Calculated properties

Calculations on the (102) surface of Nb3Mo [P4/mmm] with r2SCAN meta-GGA yield a work function of 4.55 eV. With r2SCAN+rVV10, we obtain for the Heusler Ni2ZrGa(311) surface (spin polarization neglected) a work function of 4.28 eV.